| formula | space group | system | theory | remark | result |
|---|---|---|---|---|---|
| amorphous InGaZnO_x (In/Ga/Zn molar ratio 5/1/6) | - | O atom (bonded to 1 In and 3 Zn; 3.23 Å from the defect) at an O vacancy holding two H (charge 0; as two H on metals; the missing O was bonded to 2 In and 1 Ga; nearest metals Ga at 1.8 Å, In at 2.1 Å, Zn at 3.0 Å, In at 3.2 Å and Zn at 3.4 Å) | DFT (r2SCAN) | not checked against measurements; a learned potential made the glass; includes a lasting rearrangement of the glass; with the core hole its sign may differ | O 1s BE shift (initial state only) vs. mean O BE of the defect-free film 0.63 eV; initial-state chemical shift of the O 1s XPS binding energy from the same atom's defect-free value 0.28 eV |
| wurtzite GaN | #186 | substitutional Ir on the Ga site, charge +2, no free-carrier scattering, 1e20 defects/cm³, averaged over directions | PBEsol (partly with r2SCAN force constants) + T-matrix and Boltzmann transport | the same calculation in r2SCAN missed its lab check on dopants that give free carriers; the defect's scattering is probably a little low; from a small supercell, whose images affect the defect strongly | lattice thermal conductivity (T = 300 K, boundary mean free path Λ_b = 20 nm) 14.7 W/m-K; lattice thermal conductivity (T = 300 K, boundary mean free path Λ_b = 100 nm) 28.6 W/m-K; lattice thermal conductivity (T = 300 K, boundary mean free path Λ_b = 1000 nm) 45.9 W/m-K |
| WF6 + HCOOH → W(HCOO)F5 + HF (gas-phase protonolysis) | - | - | r2SCAN-D4//ωB97X-D3(BJ) (ωB97X-V for some structures) | the same calculation in ωB97M-V missed its lab check on activation energies | activation enthalpy at 298 K relative to the separated reactants on the singlet surface 53.0 kJ/mol |
| (Ca, Hf) co-doped layered hexagonal Al0.75Sc0.25N with 2.08% Ca and 2.08% Hf on the cation sites, layers held flat | - | stress-free, one quasi-random Al34Sc12HfCaN48 cell | HSE06 on r2SCAN+rVV10 geometries | this method missed its lab check | calculated band gap E_g (counting any defect levels) 3.1 eV |
| cubic PbPd3 | #221 | r2SCAN structure | LAK | - | ρλ at constant λ 53.4 ×10⁻¹⁶ Ω m² |
| In-doped Si3Ge (P-4m2, 0.694% of Si sites substituted, 2.5×10²⁰ cm⁻³) | - | ordered alloy, periodic array of neutral dopants, site beside 2 Si and 2 Ge, at the undoped r2SCAN lattice, site symmetry mm2, no spin-orbit coupling | TASK on r2SCAN geometries | not checked against measurements; another form is close in energy, and other methods may prefer it | hole Fermi energy (E_v − E_F) with the acceptors replaced by host atoms and their holes compensated by jellium 0.164 eV |
| amorphous InGaZnO_x (In/Ga/Zn molar ratio 2/1/1) | - | In atom (bonded to 6 O; 3.76 Å from the defect) at an O vacancy holding one H (charge +1; as H on metal; the missing O was bonded to 1 In, 1 Ga and 1 Zn; nearest metals Zn at 1.7 Å, In at 2.1 Å, Ga at 2.5 Å, Ga at 3.0 Å and Zn at 3.6 Å) | DFT (r2SCAN) | not checked against measurements; a learned potential made the glass; includes a lasting rearrangement of the glass; without the cell's charged background, about 0.2 eV higher per unit of positive charge; with the core hole its sign may differ | In 1s BE shift (initial state only) vs. mean In BE of the defect-free film 0.11 eV; initial-state chemical shift of the In 1s XPS binding energy from the same atom's defect-free value 0.27 eV |
| amorphous Ga2O3 (a-Ga2O3) | - | Ga atom (bonded to 4 O; to 5 O without the defect; 3.21 Å from the defect) at an O vacancy (charge 0; the missing O was bonded to 3 Ga; nearest metals Ga at 1.7 Å, Ga at 1.9 Å, Ga at 3.1 Å, Ga at 3.2 Å and Ga at 3.7 Å) | HSE06 on r2SCAN geometries | such values missed their lab check; a learned potential made the glass; includes a lasting rearrangement of the glass | quadrupole interaction constant C_Q of the ⁷¹Ga nucleus -16.4 MHz |
| cubic BN | #216 | (111) coherent twin boundary, a rotation twin | DFT (r2SCAN) | not checked against measurements | fault energy per unit area 93.8 mJ/m²; unrelaxed fault energy 101 mJ/m² |
| RuSi(110) (CsCl prototype, Ru/Si termination) with I on one Si site 2.1 Å deep | - | - | RPBE on rescaled rev-vdW-DF2 geometries | the same calculation in rev-vdW-DF2 missed its lab check on pure metals | E_sub (I from HI(g) − ½H2(g), Si to Si(s)) 5.57 eV; energy change on moving the impurity to this site from an equivalent site 4.2 Å below the surface -0.09 eV |
| gaseous VCl4 | - | name: vanadium tetrachloride | CCSD(T)//ωB97X-D3(BJ) | not checked against measurements; a large triples correction | vertical ionisation energy (VIE) 8.97 eV; adiabatic ionization energy 8.90 eV; vertical EA 3.41 eV; adiabatic electron affinity (EA_a) 3.87 eV; VDE of the anion 4.27 eV |
| the reaction SiH2OC(CH3)(CHC(CH3)(O))* → SiHOC(CH3)(CHC(CH3)(O))* + H* on Si-terminated MnP-type RhSi(011) (axes b < a < c) | - | - | RPBE//rev-vdW-DF2 | - | E_a from the adsorbed reactant 0.14 eV |
| gas-phase reaction Hf(tBu)4 → Hf(tBu)3 + tBu | - | - | PBE0-D3(BJ) | - | Hf-C bond distance to the departing ligand in the reactant complex 2.238 Å; overall Wiberg-Mayer bond order between the leaving ligand and the rest of the complex 0.78; compliance-based force constant of the bond that breaks 167 N/m; Bader fragment charge of the leaving ligand before dissociation -0.55 e; unrelaxed electronic dissociation energy 339 kJ/mol |
| IrCl3 + CH3 → IrCl2 + CH3Cl TS (abstraction, gas phase) | - | quartet path | ωB97X-D3(BJ) | - | net spin population on the first reactant fragment 2.81 |
| freestanding HfO2 membrane with (001) faces and 6 cation layers, derived from the tetragonal P42/nmc polymorph | - | indexed on a 3.6 × 3.6 × 5.2 Å cell, with 2 NH3 taken up on each face per 25 Å² cell | r2SCAN on r2SCAN+rVV10 geometries | not checked against measurements; it may have no barrier to the lower form; only metastable | surface energy (mean of both faces, relative to the crystal and free NH3 at 0 K) 0.6 J m-2; ΔE vs. bulk m-phase (P21/c) and free NH3 at 0 K 294.8 meV per cation; energy of adsorption on the initially bare film, per NH3 (negative when energetically favoured) -0.737 eV |
| amorphous InGaZnO4 with 6.9 OH per nm² | - | inhibitor layer of (dimethylamino)trimethylsilane (bound by SiMe3(NMe2) + H* → SiC3H9* + C2H7N), 1.16 nm² cell | ωB97M-V//r2SCAN+rVV10 | r2SCAN+rVV10 missed its lab check on layers' densities and losses; one patch of a glass that a learned potential made; the slab has a lower form | coverage at saturation, defined by site exhaustion or by further molecules gaining over 0.5 eV less than the first 3.4 molecules per nm² |
| orthorhombic GeRhZr | #62 | r2SCAN structure, axes b < a < c | r2SCAN + SOC + Boltzmann transport with a constant mean free path | the same calculation in r2SCAN missed its lab check | weak-field ordinary Hall coefficient at 295 K with the magnetic field along the a axis -1.07 ×10⁻¹⁰ m³/C; normal Hall coefficient at 295 K (low field along b, negative for n-type conduction) 1.87 ×10⁻¹⁰ m³/C; normal Hall coefficient at 295 K in a weak magnetic field parallel to c (negative for n-type conduction) 1.76 ×10⁻¹⁰ m³/C; directionally averaged low-field Hall coefficient R_0 at T = 295 K 0.853 ×10⁻¹⁰ m³/C |
| In-Ga-O in the amorphous phase (In:Ga at. ratio 2:1) | - | O atom (bonded to 2 In and 1 Ga; 2.83 Å from the defect) (the higher in coupling of 2 such) at an O vacancy (charge 0; the missing O was bonded to 3 In and 1 Ga; nearest metals In at 1.7 Å, In at 2.0 Å, Ga at 2.2 Å, In at 2.7 Å and Ga at 3.3 Å) | DFT (r2SCAN) | such values missed their lab check; a learned potential made the glass; includes a lasting rearrangement of the glass | NQCC C_Q for ¹⁷O 5.29 MHz; η (EFG) 0.26 |
| aqueous-phase deprotonation step [ZrCl2(OH)2(H2O)2] → [ZrCl2(OH)3(H2O)]⁻ + H⁺ | - | - | r2SCAN-D4/SMD//B3LYP-D4 with no outer waters and a literature proton hydration energy | the same calculation in ωB97M-V/SMD missed its lab check; the method's mean absolute error on like measurements is 4.0 log units | −log₁₀ K_a (T = 25 °C) 4.9 |
| SiO2/Si0.25Ge0.75(001) stack (unstrained substrate) | - | model's 72 O atoms bonded to two Si in the amorphous SiO2 in a stack | PBEsol on HSE06 geometries | atoms' shifts narrowly missed their lab check; one small model of the interface; the alloy is an ordered stand-in | mean initial-state O 1s binding energy shift relative to the average in the amorphous SiO2 interior -0.02 eV; minimum initial-state O 1s core-level shift relative to the mean line inside the amorphous SiO2 -0.26 eV; maximum initial-state O 1s core-level shift relative to the mean line inside the amorphous SiO2 0.26 eV |
| gaseous SnMe2(iPr) | - | name: isopropyldimethyltin | ωB97M-V without VV10//ωB97X-D3(BJ) | not checked against measurements | average static electronic dipole polarizability 16.6 Å3 |
| wurtzite AlN | #186 | N self-interstitial, charge +2, spin 1/2, about C1 symmetry, nucleus: Al with 4 N at 1.83 to 1.95 Å, 2.75 Å from the atom with the most spin | hybrid DFT (HSE06) | the isotropic part lacks core polarization | smallest-magnitude principal value of the ²⁷Al hyperfine tensor 39.7 MHz; aluminum-27 A-tensor principal value ranked second by magnitude 40.0 MHz; largest-magnitude principal component of A(²⁷Al) 65.3 MHz |
| amorphous In2O3 (a-In2O3) | - | In atom (with a share of the trapped electrons; neighbours O at 2.13, 2.19, 2.28 and 2.61 Å; nearest metal In at 3.04 Å; 1.51 Å from the defect) at an O vacancy (charge 0; the missing O was bonded to 3 In; nearest metals In at 1.5 Å, In at 1.8 Å, In at 3.0 Å, In at 3.6 Å and In at 3.7 Å) | DFT (r2SCAN) | a learned potential made the glass | number of s electrons gained within the atom's sphere on introducing the defect 0.14 |
| transition state for gas-phase ligand exchange between SiH2Cl2 and SiH3N(CH3)2 to give SiHCl2N(CH3)2 and SiH4 | - | singlet path | ωB97X-D3(BJ) | - | forming Si–H bond length 1.65 Å; Mayer's bond order for the nascent silicon-hydrogen bond 0.54 |
| (2×1)-reconstructed Ge(100) surface with each dimer capped by one OH and one H and all OH on the same side of the row | - | band of the antisymmetric C-H stretch of CH3 bonded to N (the higher in wavenumber of 2 such; 3 modes per cell) at the reacting site after the step O-H* + Hf(NMe2)4 → O-Hf(NMe2)3* + HNMe2, 1.3 nm² cell | DFT (PBEsol) | not checked against measurements; the product may have lower forms | out-of-plane IR intensity per cell 2.8 km/mol |
| a single Ir adatom on Cu(100) | - | - | RPBE | the same calculation in r2SCAN+rVV10 missed its lab check on barriers | lowest-barrier direction's hop activation energy 1.103 eV; surface exchange barrier 0.593 eV |
| zincblende InP | - | Ni interstitial | r2SCAN+rVV10 with HSE06 band edges | a lower state may be missing; less sure for a partly filled d or f shell | transition level ε(+/0) measured from the VBM 0.66 eV; transition level ε(+/0) measured down from the CBM 0.75 eV |
| intermediate in the aqueous cleavage of the Si-C bond of Si(OSiH3)3-CH3 (a cluster model of a low-k organosilicate) by HF with H3O⁺ | - | 3 further explicit waters, etchant at 1 mol/L, its parts already together, associative path; at this point: adduct | B3LYP-D4/C-PCM | - | Si–C(leaving group) distance 1.860 Å; Si-F bond length (entering group) 1.915 Å; angle between the newly formed bond and the leaving-group bond 90 deg |
| Ir(111) surface, no adsorbates or surface termination groups | - | reaction WCl5 → WCl4* + Cl* (dissociative adsorption), 1.02 nm² cell | r2SCAN+rVV10 | this method missed its lab check on barriers | forward reaction barrier from the adsorbed state 0.19 eV; E_TS relative to separated reactants -3.57 eV; activation energy of the reverse reaction 0.40 eV |
| amorphous InGaZnO_x (In/Ga/Zn molar ratio 4/1/1) | - | In atom (with a share of the trapped electrons; neighbours O at 2.10, 2.22, 2.28 and 2.31 Å; nearest metal Ga at 2.90 Å; 1.8 Å from the defect) at an O vacancy (charge 0; the missing O was bonded to 3 In and 1 Ga; nearest metals Ga at 1.5 Å, In at 1.8 Å, In at 2.3 Å, In at 2.8 Å and In at 3.8 Å) | LAK on r2SCAN geometries | such values missed their lab check, which had only other elements; a learned potential made the glass | nuclear quadrupole interaction constant C_Q(¹¹⁵In) -302 MHz; η (EFG) 0.54 |
| cubic CTa | #225 | Ni diffusion by exchange with a vacancy, on C's site, paired with a vacancy of C | DFT (r2SCAN) | not checked against measurements | solute–vacancy binding energy (positive = attractive) 0.08 eV |
| Mo | Im-3m | randomly placed interstitial H atoms, 12.0 per 100 lattice sites | r2SCAN on PBEsol geometries | - | N(E_F) 0.63 states/(eV atom) |